compound & symmetry & case & method & remark & result \\
\hline
Sn3AsO4F3 & R3 & - & DFT-PBEsol & - & theoretical E$_{gap}$ 3.18 eV \\
monoclinic ordered PbSnTe$_{0.5}$S$_{0.5}$Se & No. 8 & - & DFT-HSE06 & - & theoretical E$_{gap}$ 0.86 eV \\
TaVMoGa4 & I-4m2 & - & PET-OMAD-S (machine-learned potential) & without LO-TO splitting & highest phonon wavenumber at q = 0 (without LO–TO splitting) 313 cm^-1 \\
CsBS$_{2}$ & Immm & - & DFT-r2SCAN & - & enthalpy of formation -1.02 eV/atom \\
Ba$_{4}$Al$_{2}$Ge$_{2}$AsP & Pm & - & MACE-MPA-0 (machine-learned potential) & doubtful: it relaxed to a cell whose proportions differ from the given one's by over 8% & Voigt–Reuss–Hill shear modulus 14.43 GPa; VRH Young's modulus 38.02 GPa; Voigt-Reuss-Hill Poisson ratio ν$_{VRH}$ 0.318; longitudinal acoustic velocity (polycrystalline average) 3.568 km s⁻¹; polycrystalline transverse sound velocity 1.845 km s⁻¹; Θ$_{D}$ (elastic) 190.8 K \\
Li$_{4}$HF$_{3}$ & Pm$\bar{3}$m & +1.5% uniaxial strain along [111] & DFT (LDA) & - & m$_{h}$* (harmonic average over directions) 1.844 m_e; elastic strain energy 0.382 meV per atom; axial stress under uniaxial loading (tensile positive) 2.121 GPa \\
Co$_{5}$B$_{2}$ & C2/c & - & HSE12s & doubtful: the cell isn't fully relaxed & theoretical E$_{gap}$ 0.00 eV \\
C$_{19}$Cr$_{2}$Fe$_{3}$O$_{19}$Sb$_{2}$ & P$\bar{1}$ & -3% uniaxial strain along [010], other dimensions held & r2SCAN+rVV10 & - & elastic strain energy 1.147 meV per atom; axial stress under uniaxial loading (tensile positive) -0.884 GPa \\